InP/In0.9375Ga0.0625As0.25P0.75 on InP(110)
functional: HSE06+SOC
electron barrier from the first layer into the second: -0.103 eV
hole barrier from the first layer into the second: -0.163 eV
calculated first layer's gap: 1.384 eV
calculated second layer's gap: 1.119 eV

In0.1875Ga0.8125P0.5625Sb0.4375/InP on InP(001)
functional: HSE06+SOC
electron barrier from the first layer into the second: -0.307 eV
hole barrier from the first layer into the second: 0.671 eV
calculated first layer's gap: 1.020 eV
calculated second layer's gap: 1.384 eV

Al<sub>0.25</sub>Ga<sub>0.75</sub>As<sub>0.6875</sub>P<sub>0.3125</sub>/In<sub>0.125</sub>Ga<sub>0.875</sub>As<sub>0.6875</sub>P<sub>0.3125</sub> heterojunction (substrate: In<sub>0.375</sub>Ga<sub>0.625</sub>P(001))
functional: HSE06+SOC
electron barrier from the first layer into the second: -0.274 eV
hole barrier from the first layer into the second: -0.183 eV
calculated first layer's gap: 1.951 eV
calculated second layer's gap: 1.494 eV

Al0.4375Ga0.5625As/GaAs0.875P0.125 on GaAs(001)
functional: HSE06+SOC
electron barrier from the first layer into the second: -0.294 eV
hole barrier from the first layer into the second: -0.221 eV
calculated first layer's gap: 1.916 eV
calculated second layer's gap: 1.401 eV